Calculated properties

- BaZnSi in P63/mmc: r²SCAN formation energy -0.47 eV/atom
- V6RuPd in Pm-3: GGA-PBEsol (remark: without LO-TO splitting) highest optical phonon frequency at Γ 321 cm-1